Calculated properties

We ran DFT (PBEsol) on Y4SiGeS2 [I-4m2] and found that its computed energy band gap is 0.00 eV.
When Nb substituting for Hf (10-fold site) in Hf3In4 [P4/mbm] (1 in 12) is calculated with TM, the electronic DOS in a window of about ±0.4 eV centered on the Fermi energy is 0.725 states/eV per atom.
We ran GAM on a neutral Lu interstitial in LuPt2Si2 [P4/nmm] (30-atom cell, from the pure elements) (remark: doubtful: it includes the strain energy of another functional's geometry) and found that its E_f is 4.06 eV.
We ran r2SCAN meta-GGA on CuFeCoSnGe [Pmma] (remark: doubtful) and found that its ΔH_f is 0.07 eV per atom.